Calculated properties

Q: What does PBE give for Ta$_3$VO$_{10}$ (space group Pm, no. 6) (+1.6% biaxial strain parallel to (001), zero out-of-plane strain) (remark: doubtful)?
A: The harmonic mean of the directional hole effective masses is 2.678 m0.

Q: What does WC give for ordered In$_{0.5}$Al$_{1.5}$O$_3$ (space group Cm, no. 8) (-0.75% (100) biaxial strain)?
A: The effective mass of electrons is 0.34 m0.

Q: What does HSE06 give for a 2D slab of copper(I) chloride (CuCl)?
A: The calculated band-gap energy is 3.3 eV.

Task: estimate the PBE result for YIn$_2$GaO$_6$ (space group R3, no. 146) (+2% [1$\bar{1}$00] uniaxial strain, lateral dimensions fixed).
Answer: mean nearest-neighbour (NN) spacing 2.094 angstrom, shortest center-to-vertex distance in the Ga coordination polyhedron 1.982 angstrom and longest center-to-vertex distance in the Ga coordination polyhedron 2.173 angstrom